{"compound": "SiO2 on Si(001) (model 3)", "system": "Si dangling bond (backed by three Si) (charge -1; 0.6 Å into the Si from the interface; nearest its centre are Si at 0.0 Å, Si at 2.4 Å and Si at 2.4 Å) in a stack", "method": "PBEsol on HSE06 geometries", "remark": "atoms' shifts narrowly missed their lab check; one small model of the interface", "change in initial-state Si 2p binding energy caused by the defect at one atom 0.0 Å from its centre [eV]": -1.00, "defect-induced Si 2p BE shift without final-state effects (one atom 2.4 Å from the defect center, lower signed value of the 2 site types there) [eV]": -0.55, "defect-induced Si 2p XPS binding energy shift in the initial-state approximation, averaged over the 2 atoms forming the higher-valued of 2 sets located 2.4 Å from the center of the defect [eV]": -0.47, "change in initial-state O 1s binding energy caused by the defect at one atom 3.2 Å from its centre [eV]": -0.31, "change in initial-state O 1s binding energy caused by the defect at one atom 3.3 Å from its centre [eV]": -0.49, "change in initial-state O 1s binding energy caused by the defect at one atom 3.5 Å from its centre [eV]": -0.31}